Simulation summary

Within r2SCAN, the (100) surface of ZrTa₂Si₂ [No. 127] (10.3-Å-thick slab) is found to have a mean NN distance of 2.565 Å, a vertical distance between the film's topmost and bottommost nuclei of 8.717 Å and a smallest interatomic separation of 2.439 Å.
Within r2SCAN, Sc₃NiGa₃Si₂ [No. 157] is found to have a unit cell dimension a of 6.527 Å and a cell length c of 3.950 Å.
The (001) surface of Ta₂Mo₂C₃ [No. 12] (15.6-Å-thick slab) was studied in r2SCAN+SOC, where its calculated band gap equals 0.00 eV.
The (110) surface of Nb2VMo [F-43m] (4.5 Å film) was studied in PBEsol, where its workfunction equals 4.49 eV.
RhPSe [No. 198] was studied in PET-OMAD-S+D3(BJ) (machine-learned potential), where its E_form equals -0.74 eV per atom.
The (010) surface of Fe₉Ge [No. 12] (4.0-Å-thick slab) was studied in HSE06, where its calculated band gap equals 0.00 eV.
Mg₂Sn₅ [No. 127] was studied in WC (remark: doubtful), where its density of states within about 0.4 eV of the Fermi energy equals 0.455 states/eV per atom.
The (110) surface of BaCuMnSe3 [Cmcm] (3.8 Å film) was studied in r2SCAN+SOC, where its electron affinity equals 4.44 eV.